Simulation summary

[SeO3]²⁻ dianion in the aqueous phase, three-coordinate pyramidal, singlet by B3LYP-D4/C-PCM with 12 explicit outer waters => mean bond length from Se to oxo 1.718 Å, mean number of hydrogen bonds donated to the outer waters 0.0, mean number of hydrogen bonds accepted from the outer waters 8